First-principles data

r2SCAN+rVV10 run on polar orthorhombic HfO2 (space group Pca2₁), epitaxially strained to the (111) plane of the polar phase at -2% biaxial strain, in its own lowest-energy orientation finished: ECN of Hf = 6.8, average bond length of Hf = 2.117 Å, ECN of O = 3.4, average bond length of O = 2.116 Å
r2SCAN+rVV10 run on isolated Mo adatom on Mo(110) with 0.25 ML of Ag substituted into the surface layer (remark: the added element's arrangement is assumed) finished: nearest-neighbour distance to Mo at the saddle point for the most facile hop = 2.22 Å, adatom height at the transition state of the easiest hop, relative to the clean surface's outermost atom = 1.65 Å, Bader charge at the transition state of the lowest-barrier hop = 0.18 e, adatom spin moment magnitude (Hirshfeld) at the lowest-barrier hopping saddle point = 2.45 Bohr magnetons
PBE0-D3(BJ)//ωB97X-D3(BJ) run on reaction AlOF2(g) + e⁻ → AlF2(g) + O⁻(g) (remark: not checked against measurements) finished: 0 K thermochemical threshold energy = 3.04 eV
scalar-relativistic r2SCAN run on single gas-phase pair of neutral H and Ge atoms, lowest-energy electronic state found finished: energy separation of the two lowest-lying electronic configurations found at an internuclear distance of 0.45 Å = 0.92 eV, energy separation of the two lowest-lying electronic configurations found at an internuclear distance of 0.5 Å = 0.74 eV, energy separation of the two lowest-lying electronic configurations found at an internuclear distance of 0.6 Å = 0.29 eV, energy separation of the two lowest-lying electronic configurations found at an internuclear distance of 0.7 Å = 0.16 eV, energy separation of the two lowest-lying electronic configurations found at an internuclear distance of 0.8 Å = 0.54 eV, energy separation of the two lowest-lying electronic configurations found at an internuclear distance of 0.9 Å = 0.84 eV
harmonic transition-state theory on RPBE//rev-vdW-DF2 run on cyclo[CH(SiCl3)CHCHCHCH](ads) → C5H5(ads) + SiCl3(ads) over Si-terminated CoSi2 (111) finished: log10 of the backward rate constant in site⁻¹ s⁻¹ at 300 °C and unit coverages = -5.6, common logarithm of the reaction probability per molecule striking the surface from the gas at 300 °C = -25.4
PBE0-D3(BJ) run on gaseous [V(NCO)4]2 (remark: a ground state's spin is unsure) finished: energy of the broken-symmetry singlet relative to the triplet = 0.5 kJ/mol
optB88-vdW//r2SCAN+rVV10 run on amorphous TiO2 film surface with an areal OH density of 4.1/nm², reaction [C5H5N]H* + Hf(NMe2)4 → [C5H5N]Hf(NMe2)3* + HNMe2 (Hf(NMe2)4 = tetrakis(dimethylamido)hafnium) at a full inhibitor layer of pyridine (bound by pyridine + H* → C5H6N*; 1.4 per nm²), less one molecule per cell,, in-plane cell area 1.46 nm² (remark: not checked against measurements; a higher saddle may lie on the way; from a constrained structure, not a true saddle; one patch of a glass that a learned potential made) finished: transition-state level, with the zero of energy at the separated reactants = -1.14 eV, activation barrier relative to the adsorbed state = 1.12 eV
PBEsol ΔSCF on r2SCAN+rVV10 geometries run on amorphous Si3N4 with 4.3 NH2 and 4.3 NH per nm², surface Si atom (bonded to 4 N; 3.6 Å below the adsorbate-free surface's top heavy atom) beside reacted CF3COOH (split into C2F3O2 (on Si) and H (on N)), coverage 0.86 per nm² (remark: its lab check passed, but had no case like this; one small patch, and a learned potential made the glass; the surface is metastable, as it has a lower form; other products may be lower) finished: BE(Si 2p3/2) relative to E_vac of the surface prior to adsorption (single-line experimental calibration) = 105.39 eV, XPS chemical shift of Si 2p3/2 from the substrate component = 0.28 eV
HSE06-D3//r2SCAN+rVV10 run on InMe2Cl adsorbed on hydroxylated α-Al2O3(0001), with 15.3 bridging OH per nm², adsorbed without dissociation, 0.73/nm² (remark: not checked against measurements; counts from the monomer, though the vapour can be largely dimers) finished: binding energy to the surface (negative if bound) = -1.78 eV
rev-vdW-DF2 run on breakdown of RhCl(CO) already adsorbed on rhodium (211) into RhCl* and CO* finished: r(Rh···C) of the scissile bond in the transition structure = 2.57 Å, imaginary frequency of the transition state (magnitude, rigid slab) = 77 cm⁻¹, net adsorbate charge at the transition state from Bader analysis = -0.41 e, ZPE correction to E_a,fwd = -0.01 eV
rev-vdW-DF2 with spin-orbit coupling run on a parallel bilayer of MoS2 in AbA BcB stacking, under a vertical pressure of 8 GPa, sites lettered from the bottom, anions in capitals (remark: not checked against measurements) finished: energy of the valence band top at the Gamma point measured from the vacuum level above = -5.285 eV, share of the VBM partial charge density in layer 1 from the bottom = 45 %, share of the VBM partial charge density in layer 2 from the bottom = 55 %, K-point conduction-band minimum (CBM) measured from the upper-surface vacuum level = -4.637 eV, contribution of layer 1 from the bottom to the conduction band minimum = 100 %, contribution of layer 2 from the bottom to the conduction band minimum = 0.00 %
PBEsol ΔSCF on r2SCAN+rVV10 geometries run on (101)-oriented α-cristobalite SiO2 with 4.9 × 10¹⁴ surface Si-CH3 groups/cm², surface C atom (bonded to 3 H, and to N of the adsorbate; 2.3 Å above the adsorbate-free surface's top heavy atom) beside reacted Sn(NMe2)4 (split into C7H21N3Sn (with CH3 from the slab, with no bond to the surface) and C2H6N (on Si)), 0.61 nm⁻² coverage (remark: its lab check passed, but had no case like this; other products may be lower) finished: BE(C 1s) relative to E_vac of the surface prior to adsorption (single-line experimental calibration) = 290.88 eV
r2SCAN+rVV10 run on HBr-treated ZnO(10-10) (wurtzite, bare before treatment, 3.0 molecules adsorbed per nm²), 1.34 nm² slab cell finished: number of broken back bonds per cell = 0.0
r2SCAN+rVV10//rev-vdW-DF2 run on elementary step SiH3N(CH3)2* → SiH2N(CH3)2* + H* on NiSi(111) (Ni/Si termination, Si precoverage 2.6 nm⁻²), slab cell with a surface area of 1.16 nm² (remark: the same calculation in rev-vdW-DF2 missed its lab check on clean surfaces' barriers; the saddle is mainly another motion than the bond's breaking) finished: intrinsic activation energy of the surface step, from the adsorbed reactant = 0.38 eV, transition-state energy relative to the gas-phase reactant = -0.63 eV
HSE06 on r2SCAN geometries run on amorphous InGaZnO4, O atom (bonded to 2 In and 2 Ga; 2.75 Å from the defect) at an O vacancy holding two H (charge +2; as one H on metal and a hydroxyl; the missing O was bonded to 3 In and 1 Zn; nearest metals In at 2.0 Å, In at 2.3 Å, In at 2.4 Å, Zn at 2.4 Å and Zn at 3.0 Å) (remark: such values missed their lab check; a learned potential made the glass) finished: nuclear quadrupole coupling constant C_Q of ¹⁷O = 1.93 MHz
r2SCAN + T-matrix and Boltzmann transport run on zinc-blende AlAs [F-43m, cubic], Be at the Al position, BTE-RTA, T = 300 K, q = -1, n_def = 1e20 cm⁻³, carrier-phonon scattering not included (remark: this method missed its lab check on dopants that give free carriers; the defect's scattering is probably a little low) finished: frequency below which phonons contribute 50% of κ_L = 2.2 THz, phonon mean free path Λ corresponding to a normalized cumulative thermal conductivity of 50% = 340 nm
harmonic transition-state theory on rev-vdW-DF2 run on the reaction CH* → C* + H* on Ru/Si-terminated CsCl-type RuSi(110) (remark: this method missed its lab check on barriers; the surface itself rearranges) finished: base-10 logarithm of the forward reaction rate constant in s⁻¹ at 200 °C = 3.0, base-10 logarithm of the forward reaction rate constant in s⁻¹ at 300 °C = 4.8, base-10 logarithm of the forward reaction rate constant in s⁻¹ at 400 °C = 6.1, log10 of the backward rate constant in site⁻¹ s⁻¹ at 300 °C and unit coverages = 7.3
BEEF-vdW on rev-vdW-DF2 geometries run on W(110) (clean surface), ordered monolayer of the thiol C12H10S (R-SH → RS* + ½ H2, R = biphenyl-4-yl) (remark: this kind of calculation missed its lab check) finished: grafting density giving the lowest per-molecule energy (of 3.54, 4.04 and 4.72) = 3.54 molecules/nm²
HSE06 on r2SCAN geometries run on amorphous In-Ga oxide (In:Ga = 1:2), O atom (bonded to 2 In and 2 Ga; 2.91 Å from the defect) at an O vacancy holding one H (charge -1; as H on metal; the missing O was bonded to 2 In and 2 Ga; nearest metals Ga at 1.9 Å, Ga at 2.4 Å, In at 2.5 Å, In at 2.6 Å and In at 2.7 Å) (remark: such values missed their lab check; a learned potential made the glass; metals trap two of the electrons, and in HSE06 such forms are almost never as stable as charge +1) finished: nuclear quadrupole coupling constant C_Q of ¹⁷O = -3.09 MHz
r2SCAN+rVV10 run on clean GaN(10-10), Si atom (in ClH2Si; bonded to 2 H and Cl, and to N of the surface) of reacted SiH2Cl2 (split into ClH2Si (on Ga and N) and Cl (on Ga)), 1.01 nm⁻² coverage (remark: other products may be lower) finished: Si-H bond distance = 1.47 Å, Si-Cl bond distance = 2.21 Å, d(Si–N_surf) = 1.74 Å, height h above the top non-H atom of the adsorbate-free slab = 1.8 Å
RPBE on rescaled rev-vdW-DF2 geometries run on B_Ti in TiSi2(111) (C54 phase, Si-terminated, site depth 4.7 Å), off-site relaxation of B, indices for a cell with a < b < c (remark: the same calculation in rev-vdW-DF2 missed its lab check on pure metals; the clean surface is partly reconstructed; metastable, as the impurity lies lower away from the site) finished: substitution energy of B for Ti (B referenced to gas-phase BH3 minus 3/2 H2, Ti to solid Ti) = 3.85 eV
r2SCAN+rVV10 run on one Bi atom on free-standing monolayer GaS with one S vacancy in the upper face, where it lands from above finished: Bi Bader charge = 0.01 e, atomic moment of bismuth by Hirshfeld analysis = 0.48 Bohr magnetons, total magnetisation = 1 Bohr magnetons, shortest Bi-Ga distance = 2.69 Å
B2GP-PLYP-D3(BJ)//ωB97X-D3(BJ) run on the gas-phase dissociative electron attachment e⁻ + ZnH(CF3) → ZnH⁻ + CF3 (remark: not checked against measurements) finished: 0 K thermochemical threshold energy = 2.37 eV
RPBE on rescaled rev-vdW-DF2 geometries run on Ni in place of one Si atom 2.6 Å below the Si-terminated MnP-type RhSi(011) surface, axes b < a < c (remark: the same calculation in rev-vdW-DF2 missed its lab check on pure metals) finished: substitution energy relative to bulk Si and ferromagnetic bulk Ni = 2.57 eV, impurity segregation energy, E(this site) − E(same site type 4.2 Å deep) = -0.02 eV
PBEsol ΔSCF on HSE06 geometries run on HfO2 on Al2O3 (both amorphous), O atom (bonded to 1 Al at 1.84 Å and 2 Hf at 2.08 to 2.12 Å; 2.8 Å from the defect's centre; 1.7 Å into the amorphous HfO2 from the interface) at an O vacancy (charge +1; spin moment 1 μB; 3.1 Å into the amorphous HfO2 from the interface) in a stack (remark: atoms' shifts narrowly missed their lab check; one small model of the interface) finished: initial-state O 1s CLS vs. the mean line of the defect-free a-HfO2 interior = 0.44 eV, ΔBE(O 1s), final-state component, w.r.t. avg. BE inside defect-free a-HfO2 = 0.24 eV
PBEsol run on TaC [Fm-3m, cubic], randomly distributed substitutional O on C sites, c = 12.0/100 per lattice site, or 24% relative to C sites only finished: density of states at the Fermi level = 0.33 states/(eV atom)
r2SCAN+rVV10 run on otherwise H-passivated Ge(001)-2×1 surface, reaction Si2H6(g) → Si2H5* + H* (dissociative adsorption) at the two atoms of one dimer (bare Ge and bare Ge), in-plane supercell area 2.56 nm² finished: ZPE(TS) − ZPE(adsorbed state) = -0.03 eV, ZPE correction to the apparent activation barrier, measured from the separated reactants = -0.01 eV, change in the pre-reaction adsorption energy on including ZPE = 0.02 eV, zero-point vibrational contribution to the energy of reaction, with the separated reactants as the zero of energy and the product as the final state = 0.03 eV
scalar-relativistic PBE0 run on single gas-phase pair of neutral As and Sb atoms, for the lowest-energy unrestricted determinant found (remark: unlike r2SCAN's) finished: net number of unpaired electrons at 0.5 Å = 2
HSE06 on r2SCAN geometries run on non-crystalline In–Ga–Zn oxide with [In]:[Ga]:[Zn] = 10:1:1, In atom (with a share of the trapped electrons; neighbours O at 2.07, 2.17 and 2.32 Å; nearest metal Zn at 2.65 Å; 2.45 Å from the defect) at interstitial H (charge -1; as a hydroxyl; nearest metals In at 2.4 Å, In at 2.5 Å, In at 2.6 Å, In at 2.9 Å and In at 3.1 Å) (remark: such values missed their lab check, which had only other elements; a learned potential made the glass; it may ionize in a larger cell; metals trap two of the electrons, and in HSE06 such forms are almost never as stable as charge +1) finished: ¹¹⁵In quadrupolar coupling constant C_Q = 322 MHz, quadrupolar asymmetry parameter η_Q = 0.80
PBEsol (partly with r2SCAN force constants) + T-matrix and Boltzmann transport run on 4H-SiC [P63mc], Ta on C's site, 4H polytype, quasi-cubic (k) C site, charge +1, Ta relaxed off the site, no free-carrier scattering, 1e20 defects/cm³ (remark: the same calculation in r2SCAN missed its lab check on dopants that give free carriers; the defect's scattering is probably a little low; from a small supercell, whose images affect the defect strongly) finished: average phonon-defect scattering rate at 2 THz due to force-constant changes only = 0.52 ns⁻¹, average phonon-defect scattering rate at 3 THz due to force-constant changes only = 3.0 ns⁻¹, average phonon-defect scattering rate at 4 THz due to force-constant changes only = 12 ns⁻¹, average phonon-defect scattering rate at 6 THz due to force-constant changes only = 240 ns⁻¹, average phonon-defect scattering rate at 8 THz due to force-constant changes only = 190 ns⁻¹, average phonon-defect scattering rate at 12 THz due to force-constant changes only = 150 ns⁻¹
r2SCAN+rVV10 run on a single Ir adatom on Ru(0001) under 3% of biaxial compression finished: nearest-neighbor Ru distance at the lowest-energy site = 2.42 Å, Δz from the clean surface's topmost atom, at the most stable binding site = 1.88 Å, Bader charge at the preferred adsorption site = -0.32 e, abs(μ_spin) on the adatom (Hirshfeld, lowest site) = 0.00 Bohr magnetons, ΔE_hcp-fcc = -0.282 eV
r2SCAN+rVV10//rev-vdW-DF2 run on Al(iPr-amd) adsorbed on Al-terminated θ-CuAl2(001), iPr-amd: N,N'-diisopropylacetamidinate (remark: the same calculation in rev-vdW-DF2 missed its lab check) finished: formation energy relative to Al(s), CH4(g), NH3(g) and H2(g) = 6.02 eV